According to transition-state theory on r2SCAN+rVV10, the reaction Mo(MeCp)(CO)2(NO) → O* + C8H7MoNO2* (Mo(MeCp)(CO)2(NO) = dicarbonyl(methylcyclopentadienyl)(nitrosyl)molybdenum) at a full inhibitor layer of acetic acid (bound by AcOH → C2H3O2* + ½ H2; 5.6 per nm²), less one molecule per cell, on bare TiN(100) slab (1.78 nm² surface unit cell, gas-phase pressure of 10 Pa) (remark: not checked against measurements; with estimated vibrations) has a log10 of the reaction probability per collision (250 °C) of -0.1.

At the transition-state theory on HSE06-D3(BJ)//r2SCAN+rVV10 level, the reaction O-H* + Mo(NMe2)4 → O-Mo(NMe2)3* + HNMe2 (Mo(NMe2)4 = tetrakis(dimethylamido)molybdenum) on a-SiO2 (4.1 OH/nm²) (1.45 nm² surface unit cell, gas-phase pressure of 10 Pa) (remark: r2SCAN+rVV10 missed its lab check on sticking probabilities; an upper limit; no saddle was found; one patch of a glass that a learned potential made; the slab has a lower form) shows a log10 of the reaction probability per collision (250 °C) of 0.0.

At the transition-state theory with Eckart tunneling on ωB97M-V//ωB97X-D3(BJ) level, the gas-phase ligand exchange Pt(CH3)3Cp + SiH2Cl2 → Pt(CH3)2CpCl + SiH2ClCH3 (remark: not checked against measurements; part of the path wasn't followed, so the barrier may be higher) shows a log10 of the reaction probability per collision (100 °C, high-pressure limit) of -30.5, a log10 of the reaction probability per collision (200 °C, high-pressure limit) of -25.4, a log10 of the reaction probability per collision (300 °C, high-pressure limit) of -22.1 and a log10 of the reaction probability per collision (400 °C, high-pressure limit) of -19.8.

At the transition-state theory with Eckart tunneling on ωB97M-V//ωB97X-D3(BJ) level, the gas-phase reaction HF + cyclo[NHSiH2NHSiH2] → NH2SiH2NHSiH2F (second reactant: a molecular model of a silazane ring of two Si; surface modeled: silicon nitride) (remark: not checked against measurements; a structure keeps a stray imaginary mode) shows a log10 of the reaction probability per collision (100 °C, high-pressure limit) of -8.5, a log10 of the reaction probability per collision (200 °C, high-pressure limit) of -7.6, a log10 of the reaction probability per collision (300 °C, high-pressure limit) of -6.9 and a log10 of the reaction probability per collision (400 °C, high-pressure limit) of -6.5.

According to transition-state theory on optB88-vdW//r2SCAN+rVV10, the reaction [C4H9S]* + MoCl5 → Cl* + [C4H9S]MoCl4 at a full inhibitor layer of butanethiol (bound by BuSH + OH* → C4H9S* + H2O; 3.1 per nm²), less one molecule per cell, on amorphous Ta2O5 with 4.7 OH per nm² (1.27 nm² cell, gas at 10 Pa) (remark: not checked against measurements; one patch of a glass that a learned potential made; the slab has a lower form; with estimated vibrations) has a log10 of the reaction probability per collision (400 °C) of 0.0.

According to transition-state theory with Eckart tunneling on ωB97M-V//ωB97X-D3(BJ), the bimolecular gas-phase exchange SiF4 + Al(CH3)2Cl → SiClF3 + Al(CH3)2F (remark: not checked against measurements) has a log10 of the reaction probability per collision (100 °C, high-pressure limit) of -8.2, a log10 of the reaction probability per collision (200 °C, high-pressure limit) of -7.6, a log10 of the reaction probability per collision (300 °C, high-pressure limit) of -7.2 and a log10 of the reaction probability per collision (400 °C, high-pressure limit) of -6.9.

According to transition-state theory with Eckart tunneling on ωB97M-V//ωB97X-D3(BJ), the bimolecular gas-phase exchange MoO2Br2 + SiH2Cl2 → MoH(O)2Br + SiHBrCl2 (remark: not checked against measurements) has a log10 of the reaction probability per collision (100 °C, high-pressure limit) of -21.0, a log10 of the reaction probability per collision (200 °C, high-pressure limit) of -17.8, a log10 of the reaction probability per collision (300 °C, high-pressure limit) of -15.7 and a log10 of the reaction probability per collision (400 °C, high-pressure limit) of -14.2.

At the transition-state theory with Eckart tunneling on ωB97M-V//ωB97X-D3(BJ) level, the gas-phase formation of Pt(SiH3)Cl(CO)2 and SiH3Cl from PtCl2(CO)2 and Si2H6 by silylation (remark: not checked against measurements; a far lower saddle may exist) shows a log10 of the reaction probability per collision (100 °C, high-pressure limit) of -20.6, a log10 of the reaction probability per collision (200 °C, high-pressure limit) of -17.4, a log10 of the reaction probability per collision (300 °C, high-pressure limit) of -15.3 and a log10 of the reaction probability per collision (400 °C, high-pressure limit) of -13.8.